DFT results

BaSr5Si2O10 [Fmm2] by HSE03 (remark: doubtful: it includes the strain energy of another functional's geometry) => energy of mixing from Ba3SiO5 and Sr3SiO5 in the I4/mcm structure 19.45 meV/atom